Task: estimate the transition-state theory on ωB97M-V//r2SCAN+rVV10 result for the reaction [C6H5O3P]H* + Hf(NMe2)4 → [C6H5O3P]Hf(NMe2)3* + HNMe2 (Hf(NMe2)4 = tetrakis(dimethylamido)hafnium) at a full inhibitor layer of phenylphosphonic acid (bound by PhPO3H2 + OH* → PC6H5O3* + H* + H2O; 3.3 per nm²), less one molecule per cell, on OH-terminated amorphous HfO₂ (6.7 OH nm⁻²) (1.19 nm² supercell, gas pressure 10 Pa) (remark: not checked against measurements; an upper limit; one patch of a glass that a learned potential made; the reference layer relaxed to a lower form; with estimated vibrations).
Answer: log10 of the reactive sticking probability at 250 °C 0.0

Q: What does transition-state theory on optB88-vdW//r2SCAN+rVV10 give for tetrakis(ethylmethylamido)hafnium adsorbed on a full inhibitor layer of aniline (bound by aniline → C6H6N* + ½ H2; 2.7 per nm²) on clean W(110) (lateral cell area: 1.48 nm²) (remark: not checked against measurements; with estimated vibrations)?
A: The activation energy for molecular desorption from the Arrhenius equation at 250 °C is 1.12 eV, the base-10 logarithm of the rate constant for desorption of the intact molecule in s⁻¹ at 150 °C is 7.1, the base-10 logarithm of the rate constant for desorption of the intact molecule in s⁻¹ at 250 °C is 9.7 and the base-10 logarithm of the rate constant for desorption of the intact molecule in s⁻¹ at 350 °C is 11.4.

Task: estimate the transition-state theory on rev-vdW-DF2//r2SCAN+rVV10 result for the reaction C2H5S2* → C2H4S + S* + H* at a full inhibitor layer of 1,2-ethanedithiol (bound by ethanedithiol → C2H5S2* + ½ H2; 3.4 per nm²) on clean TiN(100) (lateral cell area: 1.78 nm²) (remark: r2SCAN+rVV10 missed its lab check on layers' densities and losses; with estimated vibrations).
Answer: log10 of the forward reaction rate constant in s⁻¹, T = 250 °C -6.6

Q: What does transition-state theory on ωB97M-V//r2SCAN+rVV10 give for the reaction O-H* + Si(NCO)4 → O-Si(NCO)3* + HNCO on methylated amorphous SiO₂ as a model for SiOCH, with 2.8 Si–CH₃ nm⁻² and 1.4 OH nm⁻² (1.45 nm² supercell, gas pressure 10 Pa) (remark: r2SCAN+rVV10 missed its lab check on sticking probabilities; one patch of a glass that a learned potential made; the slab may have a lower form)?
A: The log10 of the net rate per site in s⁻¹ at 150 °C, ignoring competing reactions is -9.6, the log10 of the net rate per site in s⁻¹ at 250 °C, ignoring competing reactions is -8.3, the log10 of the net rate per site in s⁻¹ at 350 °C, ignoring competing reactions is -7.4 and the log10 of the net rate per site in s⁻¹ at 450 °C, ignoring competing reactions is -6.8.

Task: estimate the rev-vdW-DF2//r2SCAN+rVV10 result for RuO4 adsorbed on a full inhibitor layer of 1-octanethiol (bound by OctSH → C8H17S* + ½ H2; 5.7 per nm²) on bare Ru(0001) (1.57 nm² cell) (remark: not checked against measurements; it binds more strongly between the inhibitors; the adsorbed precursor is ionized, so this holds only at about one per cell).
Answer: adsorption energy for molecular (undissociated) adsorption, negative if favourable -0.63 eV

Task: estimate the transition-state theory on r2SCAN+rVV10 result for the reaction Ru(PhEt)(Et-chd) → Ru(PhEt)* + Et-chd* (Ru(PhEt)(Et-chd) = (1-ethyl-1,4-cyclohexadiene)(ethylbenzene)ruthenium) at a full inhibitor layer of acetic acid (bound by AcOH → C2H3O2* + ½ H2; 6.7 per nm²), less one molecule per cell, on clean Cu(111) (1.48 nm² supercell, gas pressure 10 Pa) (remark: not checked against measurements; a surface atom is drawn up, over an unknown barrier; from a constrained structure, not a true saddle; the final products' energy is unknown; the inhibitors move aside, over an unknown barrier; with estimated vibrations).
Answer: log10 of the net rate per site in s⁻¹ at 150 °C, ignoring competing reactions -30.1, log10 of the net rate per site in s⁻¹ at 250 °C, ignoring competing reactions -24.2 and log10 of the net rate per site in s⁻¹ at 350 °C, ignoring competing reactions -20.2